TaPt2 on Si(111) by r²SCAN with HSE06 band edges (remark: this method failed its lab check) => Schottky barrier height for electrons 0.69 eV, Schottky barrier height for holes 0.43 eV
6H-SiC(0001) contacted by Au3In by r²SCAN => interface energy per unit area 1.47 J/m2
Pt(111) on TiO2(110) (rutile structure) by r²SCAN+rVV10 => interface distance d_int 1.99 Å
interface between Ga(010) and diamond-structured C(001) by r²SCAN+rVV10 (remark: this method failed its lab check) => W_sep 2.72 J/m2, adhesion work (no more than twice the surface energy of the metal) 2.64 J/m2, Young's contact angle 0 degrees; vs experiment: Ga on C (graphite): work of adhesion 0.16 J/m² (1273 K, liquid metal, contact angle)
P4/mmm TiAlN2(001) [rock salt (100)] on Pbcn FeAl3Si2(001) by r²SCAN+rVV10 => W_sep 2.46 J/m2, minimum distance across the interface d_min 2.02 Å, work function of the film minus that of the substrate -2.51 eV
orthorhombic CaZrO3(001)/tetragonal CuInSe2(110) heterojunction by r²SCAN+rVV10 with HSE06 band edges => band offset VBM(film) − VBM(substrate) -2.57 eV, band offset CBM(film) − CBM(substrate) 2.32 eV
I41/amd Sn(101) on R-3m NaN3(01-12) by r²SCAN+rVV10 with HSE06 band edges (remark: this method failed a lab check: a barrier's change between two metals on one substrate) => Schottky barrier height for electrons 2.92 eV, Schottky barrier height for holes 2.31 eV
tetragonal InGaAs2(001) [zincblende (100)]/cubic CdSe(100) heterojunction, coincidence cell 4 by r²SCAN+rVV10 with dielectric-dependent hybrid r²SCAN band edges (remark: not checked against measurements) => band offset VBM(film) − VBM(substrate) 0.81 eV, band offset CBM(film) − CBM(substrate) -0.36 eV
Hf5Ga3 on Si(111) by r²SCAN => interface energy per unit area -0.15 J/m2
Al0.625Ga0.375As0.5Sb0.5/In0.25Al0.375Ga0.375As on InP(001) by HSE06 with spin–orbit coupling => band offset CBM(second layer) − CBM(first layer) -0.605 eV, band offset VBM(first layer) − VBM(second layer) 0.233 eV, calculated bandgap of the first layer 1.558 eV, calculated bandgap of the second layer 1.185 eV
PtTe2/ZnPS3 bilayer by r²SCAN+rVV10 with HSE06 band edges => band offset CBM(top layer) − CBM(bottom layer) -0.532 eV
AuSn on diamond(111) by r²SCAN with HSE06 band edges (remark: this method failed its lab check) => Schottky barrier height for electrons 3.98 eV, Schottky barrier height for holes 1.32 eV
F-43m CdSe(110) on P-4m2 InGaSb2(100) [zincblende (110)], fit 3 by HSE06 (remark: this method missed its lab check) => band offset VBM(film) − VBM(substrate) -1.55 eV, band offset CBM(film) − CBM(substrate) -0.27 eV
a-TiO2/InGaAs2 gate stack by r²SCAN with hybrid band edges (remark: a learned potential made the glass; this method failed its lab check) => conduction-edge offset (insulator relative to the semiconductor) 1.386 eV, valence-edge offset (barrier for holes) 2.753 eV
cubic PrPt2(100) on cubic Cu(100) by r²SCAN+rVV10 => W_sep 2.96 J/m2, minimum distance across the interface d_min 2.51 Å, work function of the film minus that of the substrate -0.37 eV
interface between Au(111) and MoSi-terminated Mo5Si3(110) by r²SCAN+rVV10 => W_sep 3.19 J/m2, adhesion work (no more than twice the surface energy of the metal) 2.45 J/m2, Young's contact angle 0 degrees, interface distance d_int 1.90 Å